1. PtSi deposition on the Si-terminated (011) face of PtSi (indexed with b < a < c) by thermal ALD with successive exposures to Pt(CH<sub>2</sub>CHCH<sub>2</sub>)<sub>2</sub> and Si<sub>3</sub>H<sub>8</sub>, doses: 10 Pa for 2 s then 100 Pa for 10 s, with 5 s purges: a mean-field microkinetic model on r2SCAN+rVV10//rev-vdW-DF2 (worse than guessing on published processes) (remark: this model missed its lab check; growth from the precursor alone may be false; the model has no sink for the precursor's carbon, so any that stays limits growth; saturation is unsure, as dense layers rebuild the surface; no growth of PtSi; that may be false, as this functional puts deposition too far uphill) net Pt growth per cycle (100 °C) 0.00 atoms/nm², net Si growth per cycle (100 °C) 0.00 atoms/nm²